{"compound": "Nb2Fe3Co", "space_group": "P63/mmc", "system": "Zn substituting for Fe, 1 in 18", "method": "DFT-r2SCAN", "mean density of states in a window of roughly ±0.4 eV centred on EF [states/eV per atom]": 1.000, "spin polarization near the Fermi level [%]": 11.92, "total magnetization of the cell [μ_B]": 50.32, "maximum atom-resolved spin moment [μ_B]": 2.654}